compound	space group	case	theory	remark	shear modulus (Hill average) [GPa]	Young's modulus (Hill average) [GPa]	elastic constant C11 [GPa]	elastic constant C12 [GPa]	elastic constant C13 [GPa]	elastic constant C33 [GPa]
TiPt2Al	P4/mmm	on the lattice of TiCu2Al	EAM (force field)	doubtful: it relaxed to a cell whose proportions differ from the given one's by over 8%	52.67	146.8	293.9	171.2	219.0	255.9
trigonal I6MgNaSb	P312	-	SevenNet-l3i5+D3(BJ) (machine-learned potential)	-	7.48	19.89	32.54	16.97	12.88	27.11
rhombohedral NbPb2Ru3V	R3m	-	PET-OMAD-S (machine-learned potential)	-	58.47	158.5	255.6	156.4	139.1	266.6
tetragonal FeLiS2	I-42d	-	PET-OMat-S (machine-learned potential)	-	11.99	33.14	58.47	39.71	40.79	60.69